{"formula": "2H-molybdenum ditelluride", "sg": "P6_3/mmc", "case": "Fe dopant on a Mo site", "xc": "HSE06 hybrid DFT", "remark": "this charge state isn't settled", "distance from the Fe atom to its nearest neighbour, Te (charge +1) [Å]": 2.64, "displacement of the Fe atom from the lattice site (charge +1) [Å]": 0.15, "distance from the Fe atom to its nearest neighbour, Te (charge 0) [Å]": 2.65, "displacement of the Fe atom from the lattice site (charge 0) [Å]": 0.10, "distance from the Fe atom to its nearest neighbour, Te (charge -1) [Å]": 2.63, "displacement of the Fe atom from the lattice site (charge -1) [Å]": 0.01}